| Crystal | Space group | System | Method | Result |
|---|---|---|---|---|
| Ag2MgGeTe4 | I-4 | temperature: 900, carriers: electrons, doping: 19 | AMSET, without screening, in r²SCAN with spin-orbit coupling | μ$_{e}$ (AMSET, 900 K) 34 cm²/(V s); AMSET-predicted Seebeck coefficient α at 900 K for 10¹⁹ cm⁻³ electron doping -369 μV/K; AMSET power factor at 900 K and optimal electron doping 10.7 μW/(cm K²) |
| BaYAgTe$_{3}$ | Cmcm | - | AMSET without the carriers' screening of phonons (r²SCAN's bands fitted to HSE06's, with spin-orbit coupling) | μ$_{e}$ (AMSET, 900 K) 9 cm²/(V s); AMSET power factor at 900 K and optimal electron doping 5.7 μW/(cm K²); AMSET-predicted Seebeck coefficient α at 900 K for 10¹⁹ cm⁻³ electron doping -388 μV/K; zT_max (n-type, 900 K, assumed κ$_{lat}$) 0.39; AMSET-calculated n-type mobility at 900 K along the axis with the second-highest mobility 6 cm²/(V s); inverse electron lifetime due to polar phonons in the impurity-free crystal at 900 K 342.8 per ps |
| NaAgGa$_{2}$O$_{4}$ | I-4 | - | AMSET without the carriers' screening of phonons (r²SCAN's bands fitted to HSE06's, with spin-orbit coupling) | μ$_{e}$ (AMSET, 900 K) 13 cm²/(V s); AMSET power factor at 900 K and optimal electron doping 2.7 μW/(cm K²); AMSET-predicted Seebeck coefficient α at 900 K for 10¹⁹ cm⁻³ electron doping -287 μV/K; zT_max (n-type, 900 K, assumed κ$_{lat}$) 0.20; AMSET-calculated n-type mobility at 900 K along the axis with the second-highest mobility 13 cm²/(V s); inverse electron lifetime due to polar phonons in the impurity-free crystal at 900 K 364.6 per ps |
| CuBS2 | I-42d | - | AMSET without the carriers' screening of phonons (r²SCAN's bands fitted to HSE06's, with spin-orbit coupling) | μ$_{e}$ (AMSET, 900 K) 85 cm²/(V s); AMSET power factor at 900 K and optimal electron doping 29.6 μW/(cm K²); AMSET-predicted Seebeck coefficient α at 900 K for 10¹⁹ cm⁻³ electron doping -342 μV/K; zT_max (n-type, 900 K, assumed κ$_{lat}$) 0.96; AMSET-calculated n-type mobility at 900 K along the axis with the second-highest mobility 93 cm²/(V s); inverse electron lifetime due to polar phonons in the impurity-free crystal at 900 K 43.2 per ps |
| calcite-type GaBO3 | R-3c | - | AMSET without the carriers' screening of phonons (r²SCAN's bands fitted to HSE06's, with spin-orbit coupling) | μ$_{e}$ (AMSET, 900 K) 5 cm²/(V s); AMSET power factor at 900 K and optimal electron doping 2.8 μW/(cm K²); AMSET-predicted Seebeck coefficient α at 900 K for 10¹⁹ cm⁻³ electron doping -364 μV/K; zT_max (n-type, 900 K, assumed κ$_{lat}$) 0.20; AMSET-calculated n-type mobility at 900 K along the axis with the second-highest mobility 7 cm²/(V s); inverse electron lifetime due to polar phonons in the impurity-free crystal at 900 K 512.9 per ps |
| BiGa2Se4 | P4/nnc | - | AMSET without the carriers' screening of phonons (r²SCAN's bands fitted to HSE06's, with spin-orbit coupling) | μ$_{e}$ (AMSET, 900 K) 1 cm²/(V s); AMSET power factor at 900 K and optimal electron doping 1.1 μW/(cm K²); AMSET-predicted Seebeck coefficient α at 900 K for 10¹⁹ cm⁻³ electron doping -514 μV/K; zT_max (n-type, 900 K, assumed κ$_{lat}$) 0.10; AMSET-calculated n-type mobility at 900 K along the axis with the second-highest mobility 1 cm²/(V s); inverse electron lifetime due to polar phonons in the impurity-free crystal at 900 K 560.8 per ps |
| CdZn$_{4}$Se$_{4}$S | Imm2 | - | AMSET without the carriers' screening of phonons (r²SCAN's bands fitted to HSE06's, with spin-orbit coupling) | μ$_{e}$ (AMSET, 900 K) 76 cm²/(V s); AMSET power factor at 900 K and optimal electron doping 4.8 μW/(cm K²); AMSET-predicted Seebeck coefficient α at 900 K for 10¹⁹ cm⁻³ electron doping -206 μV/K; zT_max (n-type, 900 K, assumed κ$_{lat}$) 0.34; AMSET-calculated n-type mobility at 900 K along the axis with the second-highest mobility 76 cm²/(V s); inverse electron lifetime due to polar phonons in the impurity-free crystal at 900 K 131.6 per ps |
| MgB4 | Pnma | temperature: 900, bands: hse06, carriers: electrons, doping: 19 | AMSET without the carriers' screening of phonons (r²SCAN's bands fitted to HSE06's, with spin-orbit coupling) | μ$_{e}$ (AMSET, 900 K) 16 cm²/(V s); AMSET-calculated n-type mobility at 900 K along the axis with the second-highest mobility 14 cm²/(V s); relative contribution of polar optical phonons to electron scattering in the pure crystal at 900 K 97 %; inverse electron lifetime due to polar phonons in the impurity-free crystal at 900 K 192.9 per ps; AMSET carrier mobility at an n-type doping level of 10¹⁹ cm⁻³ and T = 900 K 15 cm²/(V s); electrical conductivity at an electron concentration of 10¹⁹ cm⁻³ and 900 K (AMSET) 26 S/cm |